First-principles data

We ran LAK on r2SCAN geometries on an O atom (bonded to 1 In and 3 Zn; 2.66 Å from the defect) at an O vacancy holding one H (charge +1; as H on metal; the missing O was bonded to 1 In and 3 Zn; nearest metals Zn at 1.9 Å, Zn at 2.0 Å, In at 2.0 Å, Zn at 2.8 Å and Zn at 3.3 Å) in amorphous InGaZnO4 (a-InGaZnO4) (remark: such values missed their lab check; a learned potential made the glass; includes a lasting rearrangement of the glass) and found that its ¹⁷O C_Q is 3.47 MHz.
When an O atom (neighbours Ga at 1.87 Å (which has 4 O), Zn at 1.91 Å (5 O), In at 2.13 Å (4 O), Zn at 2.16 Å (3 O); 2.5 Å from the defect) at interstitial H (charge -1; as H on metal; nearest metals Zn at 1.7 Å, Zn at 1.9 Å, In at 2.2 Å, Zn at 2.7 Å and Ga at 3.5 Å) in amorphous In-Ga-Zn oxide (In:Ga:Zn = 1:1:2) is calculated with HSE06 on r2SCAN geometries (remark: such values missed their lab check; a learned potential made the glass; usually not the lowest form at this charge), the ¹⁷O C_Q is 3.12 MHz and the asymmetry parameter η of the electric field gradient tensor is 0.36.